rev-vdW-DF2 run on elementary step RuHF₄* + * → RuF₄* + H* on RuAl(100) with Al termination finished: Ru-H separation at the saddle point for the dissociating bond = 1.96 angstrom, absolute value of the transition-state imaginary frequency, frozen slab = 665 cm^-1, q_Bader(ads) at the TS = -3.17 e, ZPE correction to the forward barrier = -0.03 eV
rev-vdW-DF2 run on decomposition of surface-bound RuH₂(PF₃)₂ to surface-bound RuH(PF₃)₂ and hydrogen adatom on Ru(0001) finished: Ru-H separation at the saddle point for the dissociating bond = 2.55 angstrom, absolute value of the transition-state imaginary frequency, frozen slab = 348 cm^-1, q_Bader(ads) at the TS = -0.37 e, ZPE correction to the forward barrier = -0.06 eV